{"formula": "magnesium niobate (MgNb2O6)", "sg": "Amm2, #38", "xc": "MACE-MPA-0 (machine-learned potential)", "min. optical phonon freq. at Γ (imag. as negative) [cm⁻¹]": 71.51}
{"formula": "InPdPt", "sg": "C2/m, #12", "xc": "HISS", "remark": "without LO-TO splitting", "highest optical phonon frequency at Γ [cm⁻¹]": 192}